According to PBEsol + Boltzmann transport with electron-phonon scattering, rock-salt ScSe (space group Fm-3m) (remark: the same calculation in r2SCAN missed its lab check; the lattice has imaginary phonons at 295 K in one or more functionals) has a phonon-limited electrical resistivity at 295 K of 43.1 μΩ cm and an EMFP at 295 K (ρλ product / phonon-limited resistivity) of 2.17 nm.
According to RPBE + Boltzmann transport with electron-phonon scattering, L10 PdCd (remark: the same calculation in r2SCAN missed its lab check) has a ρph along the a axis at 295 K of 5.01 μΩ cm, a c-axis phonon-limited resistivity at 295 K of 2.51 μΩ cm, a phonon-limited resistivity 3/Tr(σ) at 295 K of 3.76 μΩ cm and an EMFP at 295 K (ρλ product / phonon-limited resistivity) of 32.1 nm.
At the r2SCAN + Boltzmann transport level, OsAl (space group Pm-3m) (remark: this method missed its lab check) shows a phonon-limited electrical resistivity at 295 K of 6.45 μΩ cm, a phonon-limited electrical resistivity at 373 K of 8.31 μΩ cm and a phonon-limited electrical resistivity at 673 K of 15.4 μΩ cm.
At the PBEsol + Boltzmann transport with electron-phonon scattering level, LiAg2Ge (space group Fm-3m, no. 225) (remark: the same calculation in r2SCAN missed its lab check) shows a phonon-limited electrical resistivity at 295 K of 11.4 μΩ cm and an EMFP at 295 K (ρλ product / phonon-limited resistivity) of 10.2 nm.
According to r2SCAN + Boltzmann transport with electron-phonon scattering, MoSi2-type Zr2Pd (space group I4/mmm, no. 139) (remark: this method missed its lab check) has a ρph along the a axis at 295 K of 19.1 μΩ cm, a c-axis phonon-limited resistivity at 295 K of 22.5 μΩ cm, a phonon-limited resistivity 3/Tr(σ) at 295 K of 20.1 μΩ cm and an EMFP at 295 K (ρλ product / phonon-limited resistivity) of 6.32 nm.
At the RPBE + Boltzmann transport level, L12 lanthanum tristannide (remark: the same calculation in r2SCAN missed its lab check; the lattice has imaginary phonons at 295 K in one or more functionals) shows a phonon-limited electrical resistivity at 295 K of 24.1 μΩ cm, a phonon-limited electrical resistivity at 373 K of 30.4 μΩ cm and a phonon-limited electrical resistivity at 673 K of 54.0 μΩ cm.
At the r2SCAN + Boltzmann transport with electron-phonon scattering level, LuPd3 (space group Pm-3m) (remark: this method missed its lab check) shows a phonon-limited electrical resistivity at 295 K of 9.08 μΩ cm and an EMFP at 295 K (ρλ product / phonon-limited resistivity) of 14.8 nm.
At the r2SCAN + SOC + Boltzmann transport level, Ca2MgPt2 (space group Immm) (remark: the same calculation in r2SCAN missed its lab check) shows a ρph along the a axis at 295 K of 9.44 μΩ cm, a ρb(295 K), phonon-limited of 12.7 μΩ cm, a c-axis phonon-limited resistivity at 295 K of 14.1 μΩ cm and an average electrical resistivity over crystal directions at 295 K, phonon scattering only of 11.7 μΩ cm.
At the RPBE + Boltzmann transport with electron-phonon scattering level, CsCl-type YAg (remark: the same calculation in r2SCAN missed its lab check) shows a phonon-limited electrical resistivity at 295 K of 16.4 μΩ cm and an EMFP at 295 K (ρλ product / phonon-limited resistivity) of 8.10 nm.
According to PBEsol + Boltzmann transport, tantalum heminitride (space group P-3m1, no. 164) (remark: the same calculation in r2SCAN missed its lab check) has a ρph along the a axis at 295 K of 17.0 μΩ cm, a c-axis phonon-limited resistivity at 295 K of 10.7 μΩ cm and an average electrical resistivity over crystal directions at 295 K, phonon scattering only of 14.2 μΩ cm.
According to r2SCAN + Boltzmann transport with electron-phonon scattering, CsCl-type rhodium aluminide (remark: this method missed its lab check) has a phonon-limited electrical resistivity at 295 K of 4.10 μΩ cm and an EMFP at 295 K (ρλ product / phonon-limited resistivity) of 42.3 nm.
According to r2SCAN + Boltzmann transport, full-Heusler Au2ScAl (remark: this method missed its lab check; the phonons aren't converged; the lattice has imaginary phonons at 295 K in one or more functionals; the mean free path is too short for Boltzmann transport to be reliable) has a phonon-limited electrical resistivity at 295 K of 42.4 μΩ cm, a phonon-limited electrical resistivity at 373 K of 52.6 μΩ cm and a phonon-limited electrical resistivity at 673 K of 88.4 μΩ cm.
At the r2SCAN + Boltzmann transport with electron-phonon scattering level, rock-salt scandium monoarsenide (remark: this method missed its lab check) shows a phonon-limited electrical resistivity at 295 K of 18.2 μΩ cm and an EMFP at 295 K (ρλ product / phonon-limited resistivity) of 28.8 nm.
At the PBEsol + Boltzmann transport with electron-phonon scattering level, AuCu3-type YSn3 (space group Pm-3m) (remark: the same calculation in r2SCAN missed its lab check; the phonons aren't converged) shows a phonon-limited electrical resistivity at 295 K of 21.3 μΩ cm and an EMFP at 295 K (ρλ product / phonon-limited resistivity) of 4.26 nm.
According to PBEsol + Boltzmann transport, RhB (space group P63/mmc) (remark: the same calculation in r2SCAN missed its lab check) has a ρph along the a axis at 295 K of 8.61 μΩ cm, a c-axis phonon-limited resistivity at 295 K of 5.55 μΩ cm and an average electrical resistivity over crystal directions at 295 K, phonon scattering only of 7.28 μΩ cm.
At the r2SCAN + Boltzmann transport with electron-phonon scattering level, orthorhombic ruthenium diboride (cell edges ordered a < c < b) (remark: this method missed its lab check) shows a ρph along the a axis at 295 K of 27.4 μΩ cm, a ρb(295 K), phonon-limited of 23.4 μΩ cm, a c-axis phonon-limited resistivity at 295 K of 39.4 μΩ cm, a phonon-limited resistivity 3/Tr(σ) at 295 K of 28.7 μΩ cm and an EMFP at 295 K (ρλ product / phonon-limited resistivity) of 7.17 nm.
At the PBEsol + Boltzmann transport level, β-LiPb (space group Pm-3m, no. 221) (remark: the same calculation in r2SCAN missed its lab check; the phonons aren't converged; the lattice has imaginary phonons at 295 K in one or more functionals) shows a phonon-limited electrical resistivity at 295 K of 12.7 μΩ cm, a phonon-limited electrical resistivity at 373 K of 16.1 μΩ cm and a phonon-limited electrical resistivity at 673 K of 28.9 μΩ cm.
According to RPBE + Boltzmann transport with electron-phonon scattering, LaAu (space group Cmcm, no. 63) (cell edges ordered a < c < b) (remark: the same calculation in r2SCAN missed its lab check) has a ρph along the a axis at 295 K of 26.8 μΩ cm, a ρb(295 K), phonon-limited of 28.0 μΩ cm, a c-axis phonon-limited resistivity at 295 K of 26.6 μΩ cm, a phonon-limited resistivity 3/Tr(σ) at 295 K of 27.1 μΩ cm and an EMFP at 295 K (ρλ product / phonon-limited resistivity) of 6.16 nm.
According to PBEsol + Boltzmann transport with electron-phonon scattering, VIr3 (space group Pm-3m, no. 221) (remark: the same calculation in r2SCAN missed its lab check) has a phonon-limited electrical resistivity at 295 K of 11.1 μΩ cm and an EMFP at 295 K (ρλ product / phonon-limited resistivity) of 9.24 nm.
According to PBEsol + Boltzmann transport, C49 titanium disilicide (remark: the same calculation in r2SCAN missed its lab check) has a ρph along the a axis at 295 K of 12.4 μΩ cm, a ρb(295 K), phonon-limited of 33.3 μΩ cm, a c-axis phonon-limited resistivity at 295 K of 12.0 μΩ cm and an average electrical resistivity over crystal directions at 295 K, phonon scattering only of 15.5 μΩ cm.
According to PBEsol + Boltzmann transport with electron-phonon scattering, Li2PdAl (space group F-43m, no. 216) (remark: the same calculation in r2SCAN missed its lab check) has a phonon-limited electrical resistivity at 295 K of 7.21 μΩ cm and an EMFP at 295 K (ρλ product / phonon-limited resistivity) of 11.3 nm.
According to RPBE + Boltzmann transport with electron-phonon scattering, AlB2-type titanium diboride (space group P6/mmm, no. 191) (remark: the same calculation in r2SCAN missed its lab check) has a ρph along the a axis at 295 K of 6.39 μΩ cm, a c-axis phonon-limited resistivity at 295 K of 8.23 μΩ cm, a phonon-limited resistivity 3/Tr(σ) at 295 K of 6.91 μΩ cm and an EMFP at 295 K (ρλ product / phonon-limited resistivity) of 33.4 nm.
According to r2SCAN + Boltzmann transport, cuprostibite (dicopper antimonide) (remark: this method missed its lab check) has a ρph along the a axis at 295 K of 8.69 μΩ cm, a c-axis phonon-limited resistivity at 295 K of 11.0 μΩ cm and an average electrical resistivity over crystal directions at 295 K, phonon scattering only of 9.34 μΩ cm.
At the PBEsol + Boltzmann transport with electron-phonon scattering level, PtAg3 (space group Pm-3m, no. 221) (remark: the same calculation in r2SCAN missed its lab check) shows a phonon-limited electrical resistivity at 295 K of 2.71 μΩ cm and an EMFP at 295 K (ρλ product / phonon-limited resistivity) of 35.9 nm.